Simulation summary

bixbyite lanthana
functional: r2SCAN meta-GGA
density: 5.88 g/cm³
energy above competing phases: -443 meV/atom
cohesive energy: 6.96 eV/atom
experiment: density = 5.898 g/cm³ (cubic); La2O3 (P-3m1): cohesive energy = 7.052 eV per atom (heats of formation)

Co5 Ni3 Pt7 (I4mm)
functional: r2SCAN meta-GGA
density: 15.54 g/cm³
energy above competing phases: 17 meV/atom
cohesive energy: 5.28 eV/atom
states at Fermi level: 0.89 per eV per atom

O43 V28 (P2)
functional: r2SCAN meta-GGA
density: 4.79 g/cm³
energy above competing phases: 41 meV/atom
cohesive energy: 6.18 eV/atom
states at Fermi level: 0.21 per eV per atom

La1 O6 Sb1 W1 (Pca2_1)
functional: r2SCAN meta-GGA
density: 6.50 g/cm³
cohesive energy: 6.00 eV/atom

Ta4SeS7 (P-3m1)
functional: r2SCAN+rVV10
density: 7.17 g/cm³
energy above competing phases: 3 meV/atom
cohesive energy: 5.98 eV/atom
states at Fermi level: 0.49 per eV per atom

Ag1 In1 S1 Se1 (C2)
functional: r2SCAN+rVV10
density: 5.40 g/cm³
cohesive energy: 3.42 eV/atom

rubidium magnesium fluoride (Cmcm)
functional: r2SCAN+rVV10
density: 3.85 g/cm³
energy above competing phases: 78 meV/atom
cohesive energy: 4.58 eV/atom

Al3 C3 Y1 (R3m)
functional: r2SCAN meta-GGA
density: 3.88 g/cm³
energy above competing phases: 28 meV/atom
cohesive energy: 5.80 eV/atom

Y2NiHfO6 (P21/c)
functional: r2SCAN+U
density: 7.06 g/cm³
energy above competing phases: 49 meV/atom

In2 Ni3 Sb1 (P3m1)
functional: DFT-LDA
density: 8.95 g/cm³
energy above competing phases: 49 meV/atom
states at Fermi level: 0.44 per eV per atom

Ba1 F1 O4 P1 Zn1 (Pna2_1)
functional: r2SCAN meta-GGA
density: 4.14 g/cm³
energy above competing phases: 37 meV/atom
cohesive energy: 5.18 eV/atom

rhodium sesquioxide (R-3c)
functional: r2SCAN+rVV10
density: 8.04 g/cm³
energy above competing phases: 15 meV/atom
cohesive energy: 4.97 eV/atom
experiment: density = 8.2 g/cm³ (rhombohedral)

Ga1 Ir1 Yb1 (Pnma)
functional: r2SCAN meta-GGA
density: 12.92 g/cm³
energy above competing phases: -10 meV/atom
cohesive energy: 4.83 eV/atom
states at Fermi level: 0.84 per eV per atom

HgAl2S4 (Fd-3m)
functional: r2SCAN meta-GGA
density: 4.64 g/cm³
energy above competing phases: 19 meV/atom
cohesive energy: 3.74 eV/atom
experiment: density = 4.68 g/cm³ (spinel, metastable high-pressure phase, X-ray density)

HfTi4Ni15 (P4/m)
functional: BEEF-vdW
density: 8.52 g/cm³
energy above competing phases: 23 meV/atom
states at Fermi level: 0.29 per eV per atom

In1 Mg5 Pt6 (P4/mmm)
functional: DFT (PBEsol)
density: 12.42 g/cm³
energy above competing phases: 26 meV/atom
states at Fermi level: 0.25 per eV per atom